Computed values

Formula & Case & Functional & Remark & Result \\
\hline
rhombohedral Ba2NF(10-14) on an orthorhombic LaScO3(001) substrate & - & r2SCAN+rVV10 with HSE06 band edges & - & valence-band edge of Ba2NF above that of LaScO3 2.52 eV; conduction-band edge of Ba2NF above that of LaScO3 -1.48 eV \\
tetragonal TaO2(100) contact on scheelite-type CaZnF4(112) & - & r2SCAN+rVV10 with HSE06 band edges & this method failed a lab check: a barrier's change between two metals on one substrate & electron Schottky barrier 1.24 eV; hole Schottky barrier 6.59 eV \\
PtGe/Ge(110) stack & - & DFT-r2SCAN & - & energy per unit interface area 0.67 J m-2 \\
cubic KHgF3(110) on a monoclinic La2SiO5(010) substrate & - & r2SCAN+rVV10 with HSE06 band edges & - & valence-band edge of KHgF3 above that of La2SiO5 0.13 eV; conduction-band edge of KHgF3 above that of La2SiO5 -3.95 eV \\
cubic KMnF3(110) with a body-centered cubic Nb(110) overlayer & - & r2SCAN+rVV10 & this method failed a lab check: work of separation & work of interfacial separation 1.18 J m-2 \\
CoSi2/Si(110) stack, with interfacial In & - & r2SCAN with HSE06 band edges & this method failed its lab check & electron Schottky barrier 0.59 eV; hole Schottky barrier 0.53 eV \\
interface of In0.1875Al0.5625Ga0.25P with Ga0.8125Al0.1875As grown on GaAs(001) & - & HSE06 + SOC & - & conduction-band edge of Ga0.8125Al0.1875As above that of In0.1875Al0.5625Ga0.25P 0.169 eV; valence-band edge of In0.1875Al0.5625Ga0.25P above that of Ga0.8125Al0.1875As -0.599 eV; calculated energy gap of In0.1875Al0.5625Ga0.25P 1.965 eV; calculated energy gap of Ga0.8125Al0.1875As 1.534 eV \\
ErSi/Si(100) stack, with interfacial N & - & DFT-r2SCAN & - & energy per unit interface area 0.66 J m-2 \\
PtGe/InGaAs2(001) stack & - & DFT-r2SCAN & - & energy per unit interface area 0.72 J m-2 \\
cubic GaN(100) with a cubic FeRh(100) overlayer & - & r2SCAN+rVV10 & this method failed a lab check: work of separation & work of interfacial separation 4.41 J m-2 \\
orthorhombic LaBO3(101) with a triclinic HfZrO4(001) [baddeleyite (001)] overlayer & - & r2SCAN+rVV10 & - & work of interfacial separation 1.52 J m-2; d_min (film–substrate) 1.55 Å; interface dipole 1.87 eV \\
NiAs on AlGaAs2(001) & - & DFT-r2SCAN & - & energy per unit interface area 1.00 J m-2 \\
Ca(111)/Si-terminated CoSi(111) & - & r2SCAN+rVV10 & - & interfacial spacing d 1.47 Å \\
In0.625Al0.375As0.625Sb0.375/GaAs0.125Sb0.875 on InP(001) & - & HSE06 + SOC & - & conduction-band edge of GaAs0.125Sb0.875 above that of In0.625Al0.375As0.625Sb0.375 0.316 eV; valence-band edge of In0.625Al0.375As0.625Sb0.375 above that of GaAs0.125Sb0.875 -0.437 eV; calculated energy gap of In0.625Al0.375As0.625Sb0.375 0.781 eV; calculated energy gap of GaAs0.125Sb0.875 0.659 eV \\
orthorhombic NiGe(011) contact on tetragonal BaO2(110) & - & r2SCAN+rVV10 with HSE06 band edges & this method failed a lab check: a barrier's change between two metals on one substrate & electron Schottky barrier 2.27 eV; hole Schottky barrier 1.59 eV \\
ScGa2/N-terminated diamond(100) stack & - & DFT-r2SCAN & - & energy per unit interface area 2.19 J m-2 \\
Pm-3m ZrIr3(110) on P21/m Nb2Se3(10-1) & - & r2SCAN+rVV10 & - & work of interfacial separation 2.07 J m-2; d_min (film–substrate) 2.33 Å; Φ(ZrIr3) − Φ(Nb2Se3) -0.10 eV \\
Ni3Si/Si(111) stack, with interfacial Hf & - & r2SCAN with HSE06 band edges & this method failed its lab check & electron Schottky barrier 0.49 eV; hole Schottky barrier 0.63 eV \\
crystalline W3HfN4 deposited on amorphous Al2O3, with 4.5 interfacial O atoms per nm² & - & DFT-r2SCAN & a learned potential made the glass; this method failed its lab check & effective work function (EWF) 5.082 eV \\
amorphous Ta0.7La0.3O2.2 gate dielectric on 4H-SiC & - & r2SCAN with hybrid band edges & a learned potential made the glass & valence band discontinuity (barrier for holes) 2.091 eV \\
P substituting for Si at the C54-TiSi2(311)/Si(111) interface & 2D concentration of 0.43×10¹⁴ atoms per cm² & DFT-r2SCAN & an idealized interface; this method failed its lab check & change in n-type Schottky barrier height (doped − undoped) -0.01 eV \\
Ni(111)/tungsten carbide-structured TaN(10−10) & - & r2SCAN+rVV10 & - & work of separation (WoS) 2.95 J m-2; Wad (capped at 2γ_metal) 2.95 J m-2; wetting angle 79 °; interfacial spacing d 1.83 Å \\
Pb(001)/anatase-structured TiO2(101) & - & r2SCAN+rVV10 & this method failed a lab check: a work of adhesion's change between two substrates & work of separation (WoS) 0.45 J m-2; Wad (capped at 2γ_metal) 0.45 J m-2; wetting angle 93 ° \\
amorphous Si0.6Mg0.4O1.16N0.29 gate dielectric on ML MoS2 & - & dielectric-dependent PBE0 & a learned potential made the glass; this method failed its lab check & calculated energy gap of the insulator 6.443 eV \\